[r2SCAN+rVV10//rev-vdW-DF2] CH2OH coadsorbed with acac on Ir(111) (acac preadsorbed at 1.9 nm⁻²), 1.61 nm² cell, acac: acetylacetonate (remark: the same calculation in rev-vdW-DF2 missed its lab check on clean surfaces; the clean surface's cell may differ in width): change in E_ads with respect to the pristine surface (positive = less strongly bound) = 0.00 eV
[DD-r2SCAN] c-indium sesquioxide, silver dopant on an indium site, on the In site with 6 O neighbours at a mean 2.18 Å, net spin 1 μB at charge +1 and 0 μB at charge 0, in a metastable form at charge 0 (remark: a lower electronic state was found; such barriers missed their lab check, and real ones can be far lower): non-radiative electron-capture barrier by Marcus theory, starting from charge state +1 = 0.36 eV
[HSE06 hybrid DFT] zinc-blende GaP in F-43m, Ir on Ga's site, net spin 0 μB at charge +2 and 1 μB at charge +1 (remark: such barriers missed their lab check, and real ones can be far lower): classical hole-capture energy barrier from the crossing of the configuration-coordinate curves, initial charge +1 = 0.00 eV, hole capture barrier from Marcus theory (initial charge state +1) = 0.00 eV
[r2SCAN meta-GGA] H_O in a-SnZnO (Sn:Zn = 1:1), charge -1, with H bonded to Sn at 1.70 Å, and 2.46 Å from the nearest O (remark: a learned potential made the glass; this method's wavenumbers just missed their lab check): ω_max of H (harmonic) = 1951 1/cm, Bader charge of H = -0.35 e
[rev-vdW-DF2] amorphous SiO2 with 4.1 OH/nm², band of the O-H stretch of hydrogen-bonded OH bonded to Si (the 2nd highest in wavenumber of 3 such; one mode per cell) at the reacting site after the step O-H* + SiMe3(NC4H8) → O-SiMe2(NC4H8)* + CH4, 1.5 nm² cell (remark: not checked against measurements; one small patch, and a learned potential made the glass; the product may have lower forms): out-of-plane IR intensity per cell = 1.2 km/mol
[PBE0-D3(BJ)/SMD//B3LYP-D4] H3O⁺-assisted hydrolysis of ZrF3–OZr(OH)3 (a cluster mimicking ZrO2) at the Zr–O bond in water, 3 further explicit waters, etchant at 1 mol/L, hydrolysis (remark: this method missed its lab check; the metal has fewer neighbors than in many solids, so may react far more easily than its film; the metal may hold too few waters; ωB97M-V's barriers on metals are below measured ones; forms with a further bridge, which can be much lower, were left out): Gibbs energy of activation at 25 °C taken as the largest increase from the reactants or any preceding minimum = 51.5 kJ/mol, log10 of the per-bond transition state theory rate in s⁻¹ at 25 °C in 1 M etchant = 3.8
[r2SCAN meta-GGA] wurtzite GaN in P63mc, Si on Ga's site next to a vacancy of Ga, net spin 1 μB at charge +1 and 2 μB at charge 0 (remark: the spin is unsure; may be a broken-symmetry spin state; from an extrapolated curve; such barriers missed their lab check, and real ones can be far lower): classical hole-capture energy barrier from the crossing of the configuration-coordinate curves, initial charge 0 = 0.00 eV
[r2SCAN with semicore states] amorphous In-Ga oxide (In:Ga = 1:1), O atom (bonded to 2 In and 2 Ga at 1.91 to 2.20 Å), defect-free, quenched sample 6 (remark: such values missed their lab check; a learned potential made the glass): nuclear quadrupole coupling constant C_Q of ¹⁷O = 2.35 MHz
[transition-state theory on r2SCAN+rVV10] a-SnO2, reaction Sn-O + NH3 → Sn-NH2 + H-O of one molecule with one Sn-O bond, at one 2.04 Å bond picked for a low product, with the attacked Sn bonded to 6 O, and the leaving O to 2 Sn at an angle of 141° to the bond (remark: not checked against measurements; a learned potential made the glass; other bonds change too; may be several orders of magnitude too high; the search is unsure in glasses with a metal; rough, as the saddle's unstable mode wasn't resolved; no tunnelling or back reaction): log₁₀ k (k in s⁻¹, from the reactant complex, 25 °C) = 11.0, log10 of the reaction rate per bond in s⁻¹ at 25 °C, in equilibrium with the gas at 1 bar = -2.6
[r2SCAN with half a core hole] amorphous Ga-Zn-O with Ga:Zn = 2:1, O atom (neighbours Ga at 1.85 Å (which has 4 O), Ga at 1.88 Å (5 O), Ga at 1.93 Å (4 O); 2.61 Å from the defect) at an O vacancy (charge 0; the missing O was bonded to 2 Ga and 1 Zn; nearest metals Ga at 1.4 Å, Zn at 1.7 Å, Ga at 1.8 Å, Zn at 3.3 Å and Ga at 3.5 Å), 1 eV broadening, energy scale calibrated to ZnO's measured peak (remark: such values missed their lab check; a learned potential made the glass): E_onset (O K-edge, σ = 0.25 Mb) = 532.29 eV, intensity-weighted mean energy of the O K-edge absorption (528–548 eV) = 539.37 eV, O K-edge XANES peak energy (peak 1 of 4) = 535.4 eV, O K-edge absorption peak energy (2nd of 4 peaks) = 537.2 eV, position of the 3rd of 4 oxygen K-edge X-ray absorption peaks = 539.8 eV, 4th peak energy in O K-XANES (of 4 peaks) = 541.5 eV
[r2SCAN with half a core hole] a-InGaZnO (In:Ga:Zn = 4:2:3), mean spectrum of 8 random O atoms, defect-free, quenched sample 6, 1 eV broadening, energy scale calibrated to ZnO's measured peak (remark: not checked against measurements; a learned potential made the glass): σ_peak (O K-edge absorption, 1st of 2 peaks) = 1.04 Mb, cross section at the 2nd of 2 maxima in the O K-edge NEXAFS = 0.87 Mb
[PBEsol on HSE06 geometries] baddeleyite-type hafnium dioxide, pair made of a silicon dopant on a hafnium site and the copper interstitial, charge +2, spin 1/2, about C1 symmetry, nucleus: O with 1 Si at 1.80 Å, 1 Cu at 1.96 Å and 2 Hf at 2.26 to 2.31 Å, 1.96 Å from the atom with the most spin: isotropic part of the ¹⁷O hyperfine tensor = -38.4 MHz, A_dip(¹⁷O) (A∥ = A_iso + 2A_dip) = -19.0 MHz, e²qQ/h for ¹⁷O = 4.94 MHz, Voronoi atomic spin population ρ = 0.111 electrons